DFT results

| formula | space group | functional | mean distance from Ta to its 14 nearest neighbours [Å] |
|---|---|---|---|
| Ta3NbAu8 | Immm | DFT (r2SCAN) | 2.977 |